an O vacancy near the interface of SiO2 on relaxed Si0.25Ge0.75(001), 1.5 Å into the amorphous SiO2 from interface 1, at a site bonded to 2 Si by DFT-HSE06 (remark: one site in one model; one charge is only metastable; not converged with the cell's size; this method missed its lab check) → (+2/+1) charge transition level above the VBM of Si$_{0.25}$Ge$_{0.75}$ -0.45 eV, distance below the Si$_{0.25}$Ge$_{0.75}$ CBM of the Fermi level at which charge states +2 and +1 have equal formation energy 1.28 eV, defect level (+2/+1) above E$_{V}$ of a-SiO$_{2}$ 3.90 eV, (+2/+1) charge transition level below the CBM of amorphous SiO$_{2}$ 3.57 eV, (+2/0) charge transition level above the VBM of Si$_{0.25}$Ge$_{0.75}$ -1.19 eV, distance below the Si$_{0.25}$Ge$_{0.75}$ CBM of the Fermi level at which charge states +2 and 0 have equal formation energy 2.02 eV